Task: estimate the r2SCAN meta-GGA result for a near-interface Sn_In defect in a-Al2O3/In2O3(001) (bixbyite) (site in bixbyite In2O3, depth 3.7 Å, origin at interface 1) (remark: one site in one model; shallow levels aren't counted).
Answer: most stable charge state from the valence-band maximum to the conduction-band minimum of bixbyite In2O3 1 e